Compound & Symmetry & Functional & Result \\
\hline
tetragonal CrCuSr$_{2}$O$_{3}$S & P4/nmm & HSE06 & calculated widest gap near the Fermi level 2.563 eV; calculated gap between filled and empty levels 2.563 eV; largest spin moment on one atom 2.486 μB \\
monoclinic ordered In$_{0.25}$Al$_{0.25}$Ga$_{0.5}$P$_{0.75}$As$_{0.25}$ & Pm & PBEsol+D3(BJ) & mean electron mass 0.10 electron masses \\